{"formula": "Si(100)-(2×1), with one F on each dimer atom", "case": "one impact of a neutral 25 eV Kr atom, incident along the normal, aimed at a point 0.1 Å from the highest Si atom, on a line that passes 0.59 Å from F 1.5 Å above the top and 0.10 Å from Si at the top, slab at 0 K", "xc": "PBEsol on r2SCAN geometries", "remark": "not checked against measurements; one trajectory, not a mean", "energy of the relaxed post-impact slab and all outgoing species at rest, relative to the initial slab plus the isolated projectile [eV]": 5.69}